Relaxed structures from a DFT study of interstitial H in amorphous Sn-Zn oxide (Sn:Zn = 2:1)

They can include metastable forms and reference structures, such as a clean host or a free molecule. Learned potentials proposed many of the starting structures, and made any amorphous part.

A periodic cell (HO95Sn38Zn19, charge -1), relaxed in HSE06:
153
Lattice="12.3773 0 0 0 12.3773 0 0 0 12.3773" pbc="T T T"
Sn 7.578 9.507 0.136
Sn 8.962 0.176 0.399
O 5.604 9.326 0.63
O 1.297 0.131 0.705
Sn 1.146 2.159 0.675
O 3.01 4.868 0.727
O 0.477 4.084 0.839
O 8.174 4.742 1.016
Zn 12.189 6.911 1.012
O 10.557 8.258 0.993
O 9.069 2.041 1.065
O 10.727 5.646 1.142
Sn 1.192 10.489 1.073
O 7.423 11.435 1.088
Sn 10.625 3.572 1.195
Sn 9.029 6.633 1.211
O 1.056 8.52 1.259
O 5.299 3.591 1.422
O 3.842 0.231 1.55
O 3.473 7.479 1.526
O 11.764 1.865 1.644
Sn 4.675 5.798 1.56
O 10.109 11.597 1.714
O 8.348 9.193 1.978
Zn 4.147 2.134 2.085
O 2.241 2.583 2.315
O 6.015 7.055 2.347
Zn 7.122 3.914 2.434
Zn 4.879 8.79 2.352
Sn 1.867 4.532 2.453
O 1.082 6.336 2.568
Sn 10.37 9.562 2.562
O 2.48 10.199 2.636
O 12.159 10.639 2.612
Sn 11.554 0.237 2.728
Sn 2.065 8.079 3.007
Sn 7.327 10.655 3.05
O 10.393 3.895 3.159
O 8.76 6.597 3.182
O 5.309 10.572 3.165
O 3.737 5.024 3.282
Sn 3.706 11.704 3.346
O 4.637 1.173 3.732
O 11.155 8.192 3.747
O 7.789 2.685 3.822
O 10.194 0.918 3.946
O 7.558 12.357 3.907
O 0.695 0.482 3.956
O 3.789 8.24 4.043
O 6.472 4.951 4.06
Sn 6.959 6.92 4.099
O 9.29 10.303 4.138
O 0.945 4.161 4.203
Zn 10.189 5.672 4.173
O 7.018 8.977 4.283
Sn 6.41 1.433 4.499
Sn 9.731 2.696 4.635
O 1.355 7.806 4.943
Sn 4.464 4.649 5.143
O 2.818 11.495 5.14
Zn 9.611 11.958 5.25
Zn 1.032 5.809 5.298
O 9.343 4.416 5.596
O 11.495 6.148 5.564
O 5.362 6.587 5.55
Sn 11.729 8.183 5.64
Sn 1.184 2.961 5.721
O 3.259 3.005 5.675
O 5.775 3.149 5.713
Sn 0.78 11.867 5.663
Zn 7.451 4.305 5.812
O 2.926 5.781 5.841
O 7.911 7.092 5.894
Sn 3.531 7.662 5.909
Sn 8.249 9.262 5.857
O 11.45 2.778 5.962
O 0.084 10.018 6.101
O 5.869 0.595 6.191
O 8.873 1.622 6.288
O 8.246 11.188 6.409
O 11.245 12.323 6.385
O 1.357 1.228 6.535
O 9.985 8.697 6.584
Zn 11.035 4.729 6.995
O 6.557 8.983 7.014
Zn 3.504 11.069 6.974
O 0.993 4.404 7.097
O 2.998 9.167 7.063
Sn 4.53 2.192 7.22
Sn 7.493 0.43 7.387
Sn 6.422 6.886 7.381
Sn 10.696 1.514 7.524
O 7.2 5.037 7.628
O 12.232 7.983 7.703
O 1.497 11.403 7.663
O 4.461 4.222 7.838
O 4.436 7.148 7.805
O 3.772 0.414 7.858
Sn 0.331 9.868 8.212
O 6.34 1.956 8.325
Sn 1.85 0.852 8.509
O 10.335 3.282 8.482
O 10.505 6.058 8.472
Zn 9.963 8.049 8.48
O 9.218 0.472 8.571
O 2.695 2.6 8.568
Sn 2.482 4.595 8.558
Zn 9.009 4.883 8.842
O 1.979 6.577 8.761
O 6.689 11.657 8.777
O 12.211 1.174 8.913
Sn 6.665 9.642 8.885
O 8.734 9.665 8.892
Zn 6.214 3.869 9.045
Sn 3.225 8.266 8.99
O 6.846 7.545 9.236
O 4.598 9.794 9.21
O 11.42 10.939 9.367
Sn 0.017 6.718 9.52
O 1.528 9.134 9.573
O 0.394 4.72 9.808
Sn 9.392 11.289 9.827
Zn 5.909 0.774 10.056
O 11.062 8.065 10.127
Zn 11.485 3.246 10.163
O 7.668 4.838 10.222
O 1.873 0.003 10.348
O 3.039 4.633 10.491
H 8.261 1.096 10.579
O 5.479 2.756 10.597
O 6.623 9.867 10.835
Sn 12.251 12.373 10.793
Zn 6.782 6.478 10.918
O 3.776 8.067 10.944
O 7.829 0.324 10.976
O 4.783 11.966 11.112
O 10.303 0.249 11.17
O 0.154 1.946 11.345
Sn 4.636 9.893 11.322
O 10.189 3.697 11.613
Zn 1.4 4.937 11.56
O 0.775 6.786 11.562
Zn 10.959 9.21 11.634
O 9.242 10.307 11.632
Sn 8.097 3.397 11.736
Sn 4.331 3.799 11.765
O 12.261 10.65 11.941
Sn 3.151 0.116 12.032
O 5.385 5.588 12.044
O 3.026 2.151 12.104
O 7.963 7.504 12.173
Zn 2.393 7.688 12.203
O 2.872 10.465 12.216

A periodic cell (HO95Sn38Zn19, charge -1), relaxed in r2SCAN:
153
Lattice="12.3773 0 0 0 12.3773 0 0 0 12.3773" pbc="T T T"
Sn 7.58 9.466 0.169
Sn 8.931 0.186 0.308
H 6.607 3.001 0.292
Sn 1.124 2.185 0.667
O 3.003 4.904 0.714
O 5.595 9.335 0.686
O 1.326 0.164 0.753
O 0.468 4.115 0.8
Zn 12.199 6.974 0.969
O 10.57 8.309 0.962
O 9.091 2.066 1.073
O 8.318 4.705 1.134
O 10.768 5.689 1.063
Sn 1.202 10.522 1.066
O 7.427 11.412 1.087
Sn 10.574 3.633 1.19
O 1.076 8.551 1.244
Sn 9.048 6.638 1.257
O 3.898 0.291 1.555
Sn 4.679 5.78 1.633
O 3.49 7.485 1.553
O 10.131 11.627 1.646
O 11.751 1.932 1.656
O 5.238 3.697 1.657
O 8.361 9.147 2
Zn 4.136 2.174 2.182
O 2.229 2.616 2.325
O 6.048 7.048 2.381
Zn 4.893 8.782 2.403
Zn 7.116 3.927 2.461
Sn 1.836 4.572 2.45
O 1.041 6.372 2.531
Sn 10.403 9.592 2.553
O 2.5 10.215 2.634
O 12.19 10.687 2.648
Sn 11.566 0.279 2.708
Sn 2.063 8.082 3.019
Sn 7.346 10.638 3.063
O 10.432 3.938 3.176
O 8.802 6.623 3.246
O 5.327 10.569 3.205
Sn 3.724 11.715 3.349
O 3.656 5.135 3.376
O 11.252 8.201 3.696
O 4.651 1.162 3.796
O 7.794 2.666 3.791
O 10.176 0.914 3.918
O 0.704 0.588 3.98
O 7.6 12.327 3.96
O 6.477 4.928 4.142
Sn 6.975 6.902 4.15
O 3.795 8.258 4.07
O 9.31 10.3 4.134
O 0.917 4.198 4.204
Zn 10.21 5.665 4.201
O 7.027 8.963 4.328
Sn 6.448 1.403 4.553
Sn 9.721 2.7 4.606
O 1.394 7.741 4.98
O 2.82 11.48 5.148
Sn 4.471 4.617 5.201
Zn 9.577 11.964 5.229
Zn 1.042 5.757 5.413
Sn 1.177 2.896 5.636
O 3.269 2.958 5.648
O 9.343 4.414 5.613
O 11.498 6.129 5.591
O 5.352 6.589 5.589
Sn 11.751 8.165 5.618
Sn 0.79 11.858 5.646
O 5.822 3.076 5.756
O 11.45 2.758 5.911
Zn 7.47 4.259 5.884
Sn 3.514 7.638 5.933
Sn 8.255 9.242 5.91
O 2.926 5.732 5.994
O 7.92 7.054 5.964
O 0.132 9.988 6.079
O 8.845 1.625 6.249
O 5.902 0.506 6.251
O 11.248 12.29 6.344
O 8.272 11.168 6.469
O 1.363 1.212 6.558
O 10.02 8.681 6.557
Zn 10.986 4.723 7.009
Zn 3.493 11.028 6.984
O 0.981 4.319 7.089
O 6.542 8.957 7.063
O 2.984 9.149 7.094
Sn 4.552 2.12 7.24
Sn 6.421 6.829 7.429
Sn 7.542 0.433 7.455
Sn 10.75 1.514 7.477
O 4.517 4.225 7.739
O 7.23 4.977 7.716
O 12.219 7.951 7.708
O 1.501 11.39 7.675
O 3.792 0.344 7.874
O 4.443 7.118 7.868
Sn 0.34 9.841 8.201
O 6.356 1.88 8.39
Sn 2.543 4.616 8.448
O 9.318 0.496 8.507
Sn 1.883 0.847 8.523
O 10.36 3.278 8.45
O 10.448 6.027 8.493
Zn 9.966 7.963 8.461
O 2.791 2.591 8.566
O 1.967 6.576 8.725
O 12.238 1.176 8.899
O 8.777 9.504 8.857
Sn 6.713 9.554 8.944
Zn 6.219 3.82 9.036
Zn 9.035 4.794 8.957
Sn 3.233 8.264 9.021
O 7.148 11.606 9.079
O 4.639 9.817 9.209
O 6.881 7.425 9.302
O 11.404 10.906 9.331
Sn 0.025 6.721 9.544
O 1.521 9.122 9.604
Sn 9.342 11.253 9.688
O 0.322 4.717 9.844
O 11.047 8.052 10.148
Zn 11.458 3.221 10.155
Zn 6.113 0.877 10.288
O 7.699 4.545 10.338
O 1.873 0.017 10.372
O 3.019 4.702 10.424
O 5.393 2.807 10.533
Sn 12.208 12.371 10.748
O 6.608 9.756 10.876
Zn 6.84 6.336 10.964
O 3.795 8.076 10.972
O 10.237 0.216 11.062
O 4.845 12 11.114
O 7.799 1.143 11.256
O 0.098 1.937 11.348
Sn 4.642 9.911 11.354
Zn 1.376 4.936 11.53
O 10.085 3.61 11.569
O 0.814 6.807 11.559
Zn 10.931 9.263 11.595
O 9.165 10.355 11.568
Sn 4.277 3.86 11.723
Sn 8.087 3.16 11.861
O 12.246 10.678 11.94
Sn 3.189 0.165 12.031
O 3.006 2.203 12.08
O 5.411 5.565 12.086
O 7.968 7.453 12.183
Zn 2.427 7.664 12.233
O 2.888 10.513 12.216

A periodic cell (HO95Sn38Zn19, charge -1), relaxed in HSE06:
153
Lattice="12.3773 0 0 0 12.3773 0 0 0 12.3773" pbc="T T T"
Sn 7.585 9.47 0.164
Sn 8.926 0.2 0.302
H 6.623 3.032 0.29
O 1.33 0.151 0.736
Sn 1.115 2.164 0.673
O 3.001 4.888 0.734
O 5.603 9.34 0.669
O 0.467 4.091 0.817
Zn 12.205 6.965 0.982
O 10.557 8.296 0.971
O 9.091 2.067 1.075
O 8.327 4.705 1.146
O 10.771 5.674 1.093
Sn 1.2 10.515 1.058
O 7.438 11.413 1.068
Sn 10.574 3.621 1.211
Sn 9.059 6.625 1.259
O 1.084 8.547 1.251
O 3.881 0.274 1.554
O 5.23 3.686 1.637
Sn 4.67 5.771 1.633
O 3.492 7.472 1.551
O 10.103 11.639 1.64
O 11.742 1.913 1.653
O 8.355 9.172 1.995
Zn 4.12 2.158 2.18
O 2.213 2.605 2.322
O 6.029 7.03 2.395
Zn 4.901 8.772 2.383
Zn 7.115 3.918 2.467
Sn 1.836 4.552 2.458
O 1.068 6.359 2.54
Sn 10.387 9.586 2.549
O 2.492 10.21 2.626
O 12.154 10.674 2.584
Sn 11.528 0.263 2.7
Sn 2.073 8.08 3.01
Sn 7.35 10.65 3.052
O 10.424 3.919 3.189
O 8.789 6.625 3.235
O 5.335 10.562 3.19
Sn 3.73 11.698 3.331
O 3.667 5.1 3.362
O 11.222 8.218 3.706
O 4.662 1.144 3.786
O 7.784 2.673 3.838
O 0.671 0.504 3.942
O 10.174 0.927 3.929
O 7.574 12.337 3.94
O 6.47 4.937 4.14
Sn 6.973 6.906 4.147
O 3.792 8.252 4.063
O 9.303 10.32 4.116
O 0.945 4.185 4.224
Zn 10.2 5.663 4.204
O 7.045 8.966 4.322
Sn 6.438 1.404 4.563
Sn 9.724 2.698 4.63
O 1.382 7.771 4.954
O 2.81 11.494 5.114
Sn 4.468 4.629 5.182
Zn 9.576 11.971 5.239
Zn 1.049 5.791 5.374
O 9.342 4.41 5.619
O 11.503 6.147 5.581
O 5.358 6.585 5.588
Sn 11.749 8.179 5.61
Sn 0.778 11.868 5.635
Sn 1.192 2.948 5.707
O 3.271 2.988 5.679
O 5.792 3.098 5.764
O 11.459 2.775 5.943
Zn 7.459 4.271 5.879
O 2.939 5.759 5.948
Sn 3.537 7.644 5.922
Sn 8.251 9.25 5.903
O 7.903 7.058 5.955
O 0.12 10.001 6.08
O 5.928 0.534 6.263
O 8.862 1.623 6.272
O 11.252 12.311 6.342
O 1.358 1.22 6.532
O 10.009 8.675 6.532
O 8.256 11.171 6.459
Zn 3.488 11.053 6.934
Zn 10.984 4.736 7.008
O 1.004 4.37 7.117
O 6.567 8.956 7.073
O 3.026 9.154 7.071
Sn 4.544 2.155 7.257
Sn 6.425 6.836 7.427
Sn 7.546 0.433 7.47
Sn 10.748 1.514 7.487
O 1.501 11.396 7.647
O 7.215 4.988 7.716
O 12.22 7.964 7.7
O 3.778 0.376 7.836
O 4.494 4.218 7.81
O 4.452 7.132 7.851
Sn 0.346 9.849 8.185
O 6.344 1.876 8.4
Zn 9.997 7.964 8.447
O 9.326 0.475 8.504
Sn 1.875 0.838 8.505
O 10.36 3.263 8.469
Sn 2.533 4.607 8.507
O 10.459 6.021 8.496
O 2.742 2.589 8.555
O 1.987 6.576 8.758
O 12.241 1.158 8.892
Zn 9.034 4.789 8.949
O 8.79 9.502 8.852
Sn 3.255 8.28 9.003
Sn 6.733 9.546 8.95
Zn 6.213 3.82 9.059
O 7.171 11.594 9.079
O 4.667 9.809 9.211
O 6.875 7.424 9.298
O 11.415 10.901 9.319
Sn 0.046 6.723 9.546
O 1.549 9.14 9.557
Sn 9.353 11.238 9.684
O 0.327 4.729 9.849
O 11.08 8.046 10.14
Zn 11.459 3.227 10.17
Zn 6.112 0.89 10.313
O 7.708 4.542 10.345
O 1.869 0.025 10.358
O 3.005 4.664 10.465
O 5.383 2.808 10.564
Sn 12.21 12.362 10.739
O 6.613 9.749 10.875
Zn 6.841 6.337 10.979
O 3.79 8.098 10.955
O 10.236 0.181 11.065
O 4.831 11.996 11.116
O 7.811 1.165 11.263
Sn 4.65 9.915 11.345
O 0.091 1.916 11.355
O 9.165 10.325 11.548
O 10.091 3.61 11.6
Zn 1.364 4.934 11.554
O 0.817 6.806 11.564
Zn 10.931 9.255 11.596
Sn 4.272 3.845 11.758
Sn 8.101 3.171 11.87
O 12.261 10.674 11.923
Sn 3.176 0.154 12.028
O 2.999 2.185 12.101
O 5.389 5.561 12.094
O 7.967 7.45 12.212
Zn 2.434 7.669 12.226
O 2.891 10.509 12.211

A periodic cell (HO95Sn38Zn19, charge -1), relaxed in r2SCAN:
153
Lattice="12.3773 0 0 0 12.3773 0 0 0 12.3773" pbc="T T T"
Sn 7.579 9.518 0.159
Sn 8.927 0.191 0.389
Sn 1.127 2.167 0.647
O 1.295 0.136 0.716
O 2.979 4.859 0.744
O 5.59 9.336 0.655
O 0.443 4.093 0.81
O 8.984 2.096 1.038
O 8.18 4.715 0.988
Zn 12.183 6.938 0.99
O 10.565 8.254 0.955
O 10.722 5.659 1.092
Sn 1.193 10.487 1.069
Sn 10.587 3.593 1.159
Sn 9.009 6.644 1.172
O 7.402 11.412 1.157
O 1.053 8.522 1.276
O 3.871 0.244 1.539
O 5.293 3.597 1.451
O 11.718 1.858 1.576
Sn 4.659 5.77 1.623
O 3.475 7.476 1.571
O 10.114 11.6 1.698
O 8.35 9.124 1.99
Zn 4.125 2.145 2.102
O 2.208 2.576 2.321
O 6.021 7.063 2.336
Zn 7.142 3.905 2.42
Zn 4.869 8.796 2.379
Sn 1.814 4.532 2.469
O 1.023 6.335 2.549
Sn 10.374 9.546 2.535
O 2.481 10.207 2.639
O 12.167 10.619 2.649
Sn 11.591 0.232 2.696
Sn 2.031 8.059 3.03
O 10.44 3.912 3.146
Sn 7.319 10.63 3.067
O 8.77 6.553 3.157
O 5.3 10.567 3.206
O 3.689 5.03 3.324
Sn 3.702 11.713 3.343
O 4.632 1.183 3.745
O 11.159 8.135 3.72
O 7.815 2.678 3.79
O 0.76 0.497 3.925
O 10.215 0.92 3.9
O 7.597 12.34 3.941
O 6.46 4.926 4.047
Zn 10.277 5.702 4.069
Sn 6.979 6.903 4.08
O 3.766 8.258 4.056
O 9.294 10.273 4.126
O 0.917 4.174 4.238
O 7.003 8.963 4.293
Sn 6.428 1.425 4.49
Sn 9.756 2.697 4.609
O 1.36 7.71 4.987
Sn 4.468 4.609 5.166
O 2.859 11.447 5.163
Zn 9.564 11.964 5.162
Zn 1.013 5.723 5.494
O 5.354 6.596 5.51
O 9.315 4.43 5.551
O 11.464 6.12 5.583
Sn 11.727 8.154 5.63
Sn 0.84 11.802 5.612
Sn 1.184 2.894 5.694
O 3.276 2.944 5.667
O 5.814 3.113 5.719
Zn 7.439 4.286 5.816
Sn 8.279 9.268 5.843
O 11.457 2.704 5.936
O 2.941 5.728 5.926
O 7.948 7.09 5.879
Sn 3.496 7.634 5.908
O 0.173 9.947 6.075
O 5.885 0.568 6.2
O 8.91 1.627 6.25
O 11.273 12.187 6.282
O 8.27 11.198 6.408
O 1.364 1.163 6.537
O 10.027 8.763 6.586
Zn 10.589 4.954 6.981
O 6.561 9.005 6.997
Zn 3.541 11.002 7.006
O 1.042 4.316 7.118
O 2.963 9.136 7.085
Sn 4.566 2.119 7.228
Sn 6.414 6.909 7.316
Sn 7.534 0.454 7.387
Sn 10.81 1.376 7.426
O 7.138 5.048 7.615
O 12.2 7.946 7.724
O 1.528 11.342 7.686
O 4.501 4.2 7.805
O 4.477 7.152 7.805
O 3.811 0.332 7.858
Sn 0.278 9.874 8.204
O 6.379 1.955 8.352
O 10.137 6.177 8.371
O 9.282 0.544 8.527
Sn 1.902 0.804 8.51
O 10.397 3.194 8.475
Sn 2.539 4.563 8.508
Zn 9.979 8.157 8.521
O 2.789 2.544 8.591
O 2.093 6.561 8.712
H 9.489 3.068 8.79
O 12.26 1.146 8.861
Sn 6.722 9.632 8.875
O 8.774 9.713 8.934
O 6.856 11.657 8.852
Zn 6.157 3.864 9.044
Sn 3.271 8.269 8.987
Zn 8.56 5.63 9.054
O 6.966 7.475 9.203
O 4.617 9.827 9.171
O 11.39 10.935 9.368
Sn 0.258 6.938 9.622
O 1.427 8.945 9.583
O 0.335 4.867 9.808
Sn 9.174 11.453 9.916
Zn 6.138 0.804 10.232
Zn 11.555 3.342 10.219
O 11.048 7.996 10.184
O 7.444 4.862 10.31
O 1.886 12.331 10.351
O 3.018 4.607 10.474
O 5.53 2.75 10.664
Sn 12.235 12.352 10.75
O 6.618 9.755 10.828
O 3.835 8.068 10.937
Zn 6.602 6.558 10.995
O 7.845 0.242 11.062
O 4.819 11.982 11.103
O 10.336 0.289 11.198
O 0.207 1.974 11.266
Sn 4.658 9.922 11.324
O 10.15 3.679 11.551
Zn 1.396 4.933 11.559
O 0.896 6.823 11.619
Zn 10.926 9.26 11.591
Sn 8.067 3.324 11.71
O 9.24 10.309 11.67
Sn 4.312 3.798 11.779
O 12.275 10.63 11.929
Sn 3.167 0.12 12.021
O 3.025 2.156 12.1
O 5.299 5.624 12.079
O 7.924 7.506 12.135
O 2.877 10.453 12.204
Zn 2.493 7.697 12.259

A periodic cell (HO95Sn38Zn19, charge -1), relaxed in HSE06:
153
Lattice="12.3773 0 0 0 12.3773 0 0 0 12.3773" pbc="T T T"
Sn 7.587 9.519 0.156
Sn 8.923 0.202 0.384
Sn 1.124 2.15 0.648
O 5.602 9.338 0.64
O 1.304 0.126 0.697
O 0.449 4.073 0.824
O 2.979 4.84 0.762
O 8.194 4.715 1.006
Zn 12.189 6.935 1.012
O 10.556 8.243 0.963
O 9.022 2.076 1.066
O 10.731 5.645 1.149
Sn 1.195 10.486 1.063
O 7.412 11.411 1.147
Sn 10.589 3.574 1.185
Sn 9.025 6.626 1.177
O 1.062 8.523 1.29
O 5.287 3.592 1.45
O 3.856 0.23 1.538
O 11.731 1.849 1.589
Sn 4.648 5.755 1.623
O 3.476 7.462 1.574
O 10.087 11.61 1.695
O 8.35 9.148 1.986
Zn 4.112 2.133 2.1
O 2.198 2.568 2.317
O 6 7.04 2.347
Zn 7.147 3.902 2.432
Zn 4.877 8.783 2.361
Sn 1.816 4.512 2.477
Sn 10.361 9.55 2.525
O 1.055 6.323 2.56
O 2.473 10.207 2.633
O 12.139 10.622 2.587
Sn 11.556 0.225 2.691
Sn 2.038 8.06 3.026
Sn 7.322 10.64 3.054
O 10.429 3.883 3.164
O 8.765 6.573 3.151
O 5.306 10.559 3.187
O 3.699 5 3.317
Sn 3.71 11.696 3.324
O 4.646 1.162 3.732
O 11.161 8.177 3.72
O 7.804 2.678 3.833
O 0.723 0.437 3.902
O 10.213 0.922 3.917
O 7.572 12.341 3.929
O 6.468 4.939 4.05
Zn 10.259 5.684 4.062
Sn 6.975 6.91 4.074
O 3.757 8.264 4.052
O 9.288 10.286 4.113
O 0.938 4.159 4.254
O 7.014 8.969 4.28
Sn 6.42 1.421 4.497
Sn 9.756 2.685 4.638
O 1.352 7.737 4.968
O 2.849 11.467 5.129
Sn 4.459 4.621 5.156
Zn 9.571 11.961 5.179
Zn 1.014 5.75 5.455
O 5.353 6.6 5.501
O 9.314 4.42 5.555
O 11.461 6.148 5.557
Sn 11.726 8.177 5.618
Sn 0.831 11.816 5.604
O 3.271 2.971 5.691
O 5.781 3.132 5.713
Sn 1.188 2.932 5.753
Zn 7.428 4.296 5.807
Sn 8.275 9.277 5.829
O 2.948 5.755 5.887
O 7.931 7.104 5.865
Sn 3.509 7.644 5.897
O 11.458 2.71 5.972
O 0.171 9.963 6.074
O 5.902 0.595 6.207
O 8.923 1.617 6.272
O 11.278 12.202 6.29
O 8.252 11.199 6.397
O 1.359 1.172 6.517
O 10.019 8.763 6.56
Zn 10.579 5.001 6.961
O 6.584 9.011 7.002
Zn 3.539 11.031 6.956
O 1.059 4.369 7.13
O 2.999 9.144 7.07
Sn 4.563 2.151 7.235
Sn 6.412 6.927 7.302
Sn 7.534 0.45 7.397
Sn 10.809 1.371 7.444
O 7.105 5.067 7.595
O 12.204 7.962 7.715
O 1.539 11.347 7.664
O 3.801 0.367 7.825
O 4.476 4.193 7.85
O 4.482 7.169 7.781
Sn 0.297 9.88 8.188
O 6.377 1.959 8.343
O 10.103 6.182 8.358
O 9.285 0.512 8.525
Sn 1.899 0.799 8.495
O 10.39 3.149 8.526
Sn 2.528 4.56 8.546
Zn 10.007 8.159 8.507
O 2.733 2.551 8.566
O 2.124 6.562 8.742
O 6.852 11.651 8.845
O 12.268 1.115 8.853
H 9.496 3 8.852
Sn 6.738 9.631 8.878
O 8.783 9.722 8.936
Zn 8.519 5.636 9.024
Sn 3.297 8.281 8.972
Zn 6.148 3.861 9.067
O 6.955 7.483 9.188
O 4.642 9.818 9.176
O 11.422 10.922 9.357
O 1.452 8.945 9.544
Sn 0.301 6.962 9.631
O 0.334 4.898 9.813
Sn 9.179 11.442 9.925
Zn 11.554 3.364 10.246
O 11.084 7.99 10.173
Zn 6.142 0.81 10.252
O 7.429 4.871 10.305
O 1.889 12.345 10.34
O 2.995 4.575 10.501
O 5.461 2.733 10.644
Sn 12.244 12.342 10.737
O 6.626 9.742 10.827
O 3.834 8.09 10.924
Zn 6.612 6.548 11.014
O 7.855 0.209 11.06
O 4.81 11.973 11.108
O 10.345 0.25 11.197
O 0.198 1.956 11.275
Sn 4.67 9.925 11.319
O 10.168 3.694 11.596
Zn 1.387 4.941 11.58
O 0.908 6.834 11.627
Zn 10.936 9.252 11.589
Sn 8.08 3.322 11.715
O 9.242 10.28 11.658
Sn 4.303 3.784 11.793
O 12.297 10.625 11.914
Sn 3.16 0.111 12.019
O 3.02 2.14 12.12
O 5.276 5.612 12.085
O 7.925 7.497 12.17
O 2.884 10.449 12.202
Zn 2.507 7.71 12.26

A periodic cell (O95Sn38Zn19), relaxed in r2SCAN:
152
Lattice="12.3773 0 0 0 12.3773 0 0 0 12.3773" pbc="T T T"
Sn 7.571 9.468 0.158
Sn 8.922 0.199 0.332
O 1.321 0.099 0.741
Sn 1.135 2.116 0.656
O 2.997 4.862 0.731
O 5.588 9.335 0.678
O 0.45 4.042 0.8
O 8.046 4.634 0.9
O 10.677 5.582 0.938
O 10.533 8.21 0.95
Zn 12.155 6.88 0.951
O 8.928 2.131 1.055
Sn 10.607 3.529 1.116
Sn 8.975 6.539 1.145
Sn 1.178 10.457 1.056
O 7.412 11.413 1.076
O 1.036 8.487 1.221
O 5.278 3.561 1.472
O 3.462 7.478 1.518
O 3.886 0.217 1.554
O 11.707 1.815 1.58
Sn 4.667 5.811 1.596
O 10.098 11.608 1.644
O 8.341 9.139 1.992
Zn 4.151 2.099 2.144
O 2.233 2.554 2.303
Zn 7.113 3.862 2.433
Sn 1.832 4.513 2.442
O 6.033 7.058 2.354
Zn 4.869 8.784 2.387
O 1.015 6.309 2.507
Sn 10.362 9.487 2.554
O 2.471 10.162 2.627
O 12.132 10.571 2.625
Sn 11.547 0.19 2.704
Sn 2.045 8.033 2.993
O 10.41 3.908 3.09
O 8.74 6.462 3.12
Sn 7.327 10.623 3.058
O 5.312 10.546 3.223
O 3.7 5.036 3.294
Sn 3.695 11.678 3.352
O 11.102 8.054 3.727
O 4.654 1.141 3.79
O 7.793 2.646 3.796
O 0.718 0.454 3.919
O 10.175 0.9 3.9
O 3.792 8.188 4.035
O 7.59 12.3 3.982
O 6.443 4.887 4.053
Zn 10.247 5.681 4.128
Sn 6.979 6.873 4.104
O 9.314 10.274 4.138
O 0.957 4.147 4.211
O 7.042 8.934 4.308
Sn 6.444 1.39 4.565
Sn 9.746 2.693 4.574
O 1.367 7.712 4.937
Sn 4.503 4.584 5.117
O 2.817 11.432 5.149
Zn 9.553 11.959 5.217
Zn 1.074 5.732 5.405
O 9.363 4.411 5.551
O 11.522 6.067 5.571
O 5.394 6.541 5.555
Sn 11.748 8.107 5.62
Sn 0.779 11.805 5.634
Sn 1.214 2.89 5.686
O 3.305 2.95 5.693
O 5.836 3.092 5.782
Zn 7.496 4.237 5.843
O 11.472 2.744 5.897
O 2.975 5.699 5.909
O 7.953 7.015 5.897
Sn 3.558 7.602 5.91
Sn 8.287 9.224 5.883
O 0.1 9.944 6.072
O 5.918 0.543 6.293
O 8.849 1.62 6.254
O 11.241 12.271 6.318
O 1.369 1.166 6.532
O 8.271 11.151 6.481
O 10.028 8.633 6.582
Zn 11.007 4.692 6.968
O 6.581 8.919 7.038
Zn 3.493 10.982 6.982
O 1.026 4.317 7.106
O 2.982 9.1 7.067
Sn 4.551 2.105 7.274
Sn 6.461 6.798 7.387
Sn 7.558 0.425 7.478
Sn 10.751 1.488 7.456
O 7.278 4.951 7.681
O 12.278 7.883 7.685
O 1.49 11.335 7.655
O 4.477 7.095 7.819
O 3.787 0.305 7.861
O 4.551 4.14 7.937
Sn 0.34 9.781 8.201
O 10.38 3.263 8.419
O 9.326 0.483 8.525
Sn 1.87 0.775 8.512
O 6.31 1.85 8.506
O 10.517 5.994 8.497
Zn 9.979 7.93 8.475
O 2.766 2.515 8.597
Sn 2.52 4.528 8.564
O 2.023 6.51 8.776
O 12.23 1.149 8.89
Zn 9.063 4.779 8.882
Sn 6.723 9.521 8.922
O 8.784 9.473 8.859
Sn 3.254 8.218 8.991
Zn 6.243 3.821 9.066
O 7.16 11.586 9.097
O 4.648 9.782 9.179
O 6.888 7.398 9.267
O 11.411 10.881 9.321
Sn 0.05 6.662 9.527
O 1.543 9.074 9.591
Sn 9.362 11.212 9.686
O 0.436 4.637 9.819
Zn 11.508 3.168 10.107
O 11.099 8.039 10.118
Zn 6.15 0.767 10.292
O 7.747 4.599 10.293
O 1.861 12.325 10.363
O 3.11 4.558 10.499
Sn 12.199 12.326 10.75
Zn 6.78 6.359 10.934
O 3.798 8.029 10.949
O 6.6 9.708 10.856
O 5.886 2.886 10.97
O 10.22 0.194 11.077
O 4.839 11.958 11.102
O 7.773 1.166 11.309
O 0.131 1.892 11.329
Sn 4.637 9.861 11.331
O 10.088 3.49 11.51
Zn 1.448 4.886 11.554
O 0.799 6.725 11.554
Zn 10.912 9.202 11.602
O 9.167 10.314 11.56
Sn 8.037 3.169 11.737
Sn 4.361 3.787 11.848
O 12.222 10.63 11.936
Sn 3.176 0.09 12.026
O 3.054 2.13 12.065
O 5.381 5.601 12.079
O 7.934 7.455 12.134
Zn 2.388 7.664 12.188
O 2.877 10.442 12.203
